ωB97X-D3(BJ) run on insertion channel of the gas-phase SiCl₂ + Nb(CH₃)₃Cl₂ reaction leading to Nb(SiCl₂CH₃)(CH₃)₂Cl₂ finished: reaction entropy at 298 K and 1 bar = -166.1 J/(mol K), zero-point contribution to the reaction enthalpy = 8.8 kJ/mol
ωB97X-D3(BJ) run on gas-phase silylation Ni(tmeda)Cl2 + SiH2Cl2 → Ni(SiHCl2)(tmeda)Cl + HCl, tmeda: tetramethylethylenediamine finished: reaction entropy at 298 K and 1 bar = -49.4 J/(mol K), zero-point contribution to the reaction enthalpy = -1.7 kJ/mol
ωB97X-D3(BJ) run on the gas-phase ligand exchange VCl4 + SiH2I2 → VCl3I + SiH2ClI finished: reaction entropy at 298 K and 1 bar = 16.3 J/(mol K), zero-point contribution to the reaction enthalpy = 0.5 kJ/mol
ωB97X-D3(BJ) run on gas-phase protolysis MgCp2 + HI → MgCpI + CpH finished: reaction entropy at 298 K and 1 bar = 31.2 J/(mol K), zero-point contribution to the reaction enthalpy = 12.3 kJ/mol
ωB97X-D3(BJ) run on the gas-phase insertion GaF3 + GeH2 → Ga(GeH2F)F2 finished: reaction entropy at 298 K and 1 bar = -138.1 J/(mol K), zero-point contribution to the reaction enthalpy = 14.7 kJ/mol
ωB97X-D3(BJ) run on gas-phase protolysis Si(CH3)3(N(CH3)2) + CH3C(O)OH → Si(CH3)3(OC(CH3)(O)) + HN(CH3)2 finished: reaction entropy at 298 K and 1 bar = -4.1 J/(mol K), zero-point contribution to the reaction enthalpy = 1.3 kJ/mol
ωB97X-D3(BJ) run on homogeneous gas reaction in which Mo(CH₂CHCHCH₂)₂ oxidatively adds H₂ to afford MoH₂(CH₂CHCHCH₂)₂ finished: reaction entropy at 298 K and 1 bar = -145.6 J/(mol K), zero-point contribution to the reaction enthalpy = 21.7 kJ/mol
ωB97X-D3(BJ) run on gas-phase protolysis Ru(dmpd)2 + CH3OH → Ru(CH3O)(dmpd) + Hdmpd, Hdmpd: 2,4-dimethyl-1,3-pentadiene, dmpd: 2,4-dimethylpentadienyl finished: reaction entropy at 298 K and 1 bar = 77.5 J/(mol K), zero-point contribution to the reaction enthalpy = -6.3 kJ/mol
ωB97X-D3(BJ) run on ligand redistribution InH₂F(g) + SiH₄(g) → InH₃(g) + SiH₃F(g) finished: reaction entropy at 298 K and 1 bar = -2.1 J/(mol K), zero-point contribution to the reaction enthalpy = -1.4 kJ/mol
ωB97X-D3(BJ) run on ligand redistribution GeH₄(g) + Al(C₂H₅)₃(g) → GeH₃CH₂CH₃(g) + AlH(C₂H₅)₂(g) finished: reaction entropy at 298 K and 1 bar = 30.7 J/(mol K), zero-point contribution to the reaction enthalpy = 2.4 kJ/mol
ωB97X-D3(BJ) run on gas-phase reaction Al(C₂H₅)₃ + CH₃SH → Al(C₂H₅)₂(CH₃S) + C₂H₆ finished: reaction entropy at 298 K and 1 bar = -11.7 J/(mol K), zero-point contribution to the reaction enthalpy = 10.3 kJ/mol
ωB97X-D3(BJ) run on the gas-phase ligand exchange SiHI2CH3 + Al(CH3)3 → SiI2(CH3)2 + AlH(CH3)2 finished: reaction entropy at 298 K and 1 bar = -7.3 J/(mol K), zero-point contribution to the reaction enthalpy = -0.5 kJ/mol
ωB97X-D3(BJ) run on the gas-phase ligand exchange RuCl4 + Zn(C2H5)2 → Ru(C2H5)Cl3 + Zn(C2H5)Cl (remark: a ground state's spin is unsure) finished: reaction entropy at 298 K and 1 bar = 7.7 J/(mol K), zero-point contribution to the reaction enthalpy = 2.2 kJ/mol
ωB97X-D3(BJ) run on the gas-phase insertion MoCp2Cl2 + SiH2 → Mo(SiH2Cl)Cp2Cl finished: reaction entropy at 298 K and 1 bar = -185.0 J/(mol K), zero-point contribution to the reaction enthalpy = 19.9 kJ/mol
ωB97X-D3(BJ) run on protonolysis reaction HfF₄ + CH₃C(O)OH → Hf(CH₃C(O)O)F₃ + HF in the gas phase finished: reaction entropy at 298 K and 1 bar = -9.0 J/(mol K), zero-point contribution to the reaction enthalpy = -8.0 kJ/mol
ωB97X-D3(BJ) run on gas-phase reaction Ga(CH₃)₂(NH₂) + NH₃ → Ga(CH₃)(NH₂)₂ + CH₄ finished: reaction entropy at 298 K and 1 bar = -1.3 J/(mol K), zero-point contribution to the reaction enthalpy = -1.5 kJ/mol
ωB97X-D3(BJ) run on gas-phase oxidative addition NbCp(CO)3 + H2O → NbHCp(OH)(CO)3 finished: reaction entropy at 298 K and 1 bar = -151.6 J/(mol K), zero-point contribution to the reaction enthalpy = -0.5 kJ/mol
ωB97X-D3(BJ) run on ligand redistribution MoO₂(C₂H₅)Cl(g) + Zn(C₂H₅)₂(g) → MoO₂(C₂H₅)₂(g) + Zn(C₂H₅)Cl(g) finished: reaction entropy at 298 K and 1 bar = -11.6 J/(mol K), zero-point contribution to the reaction enthalpy = 0.1 kJ/mol
ωB97X-D3(BJ) run on gas-phase abstraction Nb((CH3)3CN)(N(CH3)2)3 + CH3 → Nb((CH3)3CN)(CH3NCH2)(N(CH3)2)2 + CH4 finished: reaction entropy at 298 K and 1 bar = 16.4 J/(mol K), zero-point contribution to the reaction enthalpy = 1.4 kJ/mol
ωB97X-D3(BJ) run on the gas-phase ligand exchange CoCl2 + AlH(CH3)2 → CoHCl + Al(CH3)2Cl finished: reaction entropy at 298 K and 1 bar = 5.2 J/(mol K), zero-point contribution to the reaction enthalpy = -0.7 kJ/mol
ωB97X-D3(BJ) run on gas-phase reaction Ti(NH₂)F₃ + NH₃ → Ti(NH₂)₂F₂ + HF finished: reaction entropy at 298 K and 1 bar = -7.6 J/(mol K), zero-point contribution to the reaction enthalpy = -6.0 kJ/mol
ωB97X-D3(BJ) run on gas-phase reaction Sn(CH₃)₃Cl + HCl → Sn(CH₃)₂Cl₂ + CH₄ finished: reaction entropy at 298 K and 1 bar = -6.4 J/(mol K), zero-point contribution to the reaction enthalpy = 8.7 kJ/mol
ωB97X-D3(BJ) run on gas-phase ligand exchange MeCpPtMe3 + SiCl₄ → MeCpPtMe2Cl + SiCl₃CH₃ finished: reaction entropy at 298 K and 1 bar = 10.6 J/(mol K), zero-point contribution to the reaction enthalpy = 1.0 kJ/mol
ωB97X-D3(BJ) run on gas-phase protolysis MoH2(EtCp)2 + HI → MoH2(EtCp)I + EtCpH, EtCpH: 1-ethylcyclopentadiene finished: reaction entropy at 298 K and 1 bar = 63.9 J/(mol K), zero-point contribution to the reaction enthalpy = 6.2 kJ/mol
ωB97X-D3(BJ) run on insertion channel of the gas-phase SiCl₂ + MoI₄ reaction leading to Mo(SiCl₂I)I₃ (remark: the bond is only partly broken in the product) finished: reaction entropy at 298 K and 1 bar = -162.3 J/(mol K), zero-point contribution to the reaction enthalpy = 5.4 kJ/mol
ωB97X-D3(BJ) run on ligand redistribution BH(CH₃)₂(g) + SiH₄(g) → BH₂CH₃(g) + SiH₃CH₃(g) finished: reaction entropy at 298 K and 1 bar = 8.9 J/(mol K), zero-point contribution to the reaction enthalpy = 2.6 kJ/mol
ωB97X-D3(BJ) run on gas-phase abstraction Co(Me-amd)2 + H → Co(CH3NC(CH2)NCH3)(Me-amd) + H2, Me-amd: N,N'-dimethylacetamidinate (remark: a ground state's spin is unsure) finished: reaction entropy at 298 K and 1 bar = 19.5 J/(mol K), zero-point contribution to the reaction enthalpy = -9.8 kJ/mol
ωB97X-D3(BJ) run on the gas-phase protolysis TaCp(CO)4 + HI → TaI(CO)4 + CpH finished: reaction entropy at 298 K and 1 bar = 21.7 J/(mol K), zero-point contribution to the reaction enthalpy = 9.3 kJ/mol
ωB97X-D3(BJ) run on gas-phase abstraction Co(EtCp)2 + OH → Co(cyclo[C(CHCH3)CHCHCHCH])(EtCp) + H2O finished: reaction entropy at 298 K and 1 bar = 21.2 J/(mol K), zero-point contribution to the reaction enthalpy = -0.2 kJ/mol
ωB97X-D3(BJ) run on gas-phase reaction WCl5 + Si(OCH3)(OSiH3)3 → W(CH3O)Cl4 + SiCl(OSiH3)3, second reactant: a molecular model of a methoxy group; surface modeled: silica finished: reaction entropy at 298 K and 1 bar = 9.5 J/(mol K)
ωB97X-D3(BJ) run on gas-phase ligand exchange Ru(CH3)Cp(CO)2 + SiH3N(CH3)2 → Ru(N(CH3)2)Cp(CO)2 + SiH3CH3 finished: reaction entropy at 298 K and 1 bar = -23.0 J/(mol K), zero-point contribution to the reaction enthalpy = -3.1 kJ/mol
ωB97X-D3(BJ) run on homogeneous gas reaction in which RhH(CO)₃ oxidatively adds GeH₄ to afford RhH₂(GeH₃)(CO)₃ finished: reaction entropy at 298 K and 1 bar = -145.9 J/(mol K), zero-point contribution to the reaction enthalpy = 9.5 kJ/mol